Simulation summary

bare GaN(10-10), Cl atom (bonded to Ta, and to Ga of the surface; one of 4 alike) of intact adsorbed TaCl5, coverage 1.01 per nm²; r2SCAN+rVV10 (remark: partly dissociated, with a bond stretched by over 18%); bond length Cl-Ta 2.59 Å; bond length Cl-Ga (to the surface) 2.34 Å; height above the adsorbate-free surface's top heavy atom 2.0 Å